Simulation summary

Compound, Space group, Functional, r2SCAN electron-phonon coupling constant λ at a doping of 0.1 holes per atom, r2SCAN logarithmically averaged phonon energy ħω_log at a doping of 0.1 holes per atom [meV], Superconducting Tc from an anisotropic r2SCAN calculation at a hole concentration of 0.1 per atom [K], r2SCAN Tc for p-type doping of 0.1 holes per atom [K]
ordered In₀.₈₇₅Ga₀.₁₂₅As, "F-43m, #216", r2SCAN, 0.29, 11.2, 0.0, 0.0
ZnAlAsSe, R3m, r2SCAN, 0.40, 14.5, 0.6, 0.5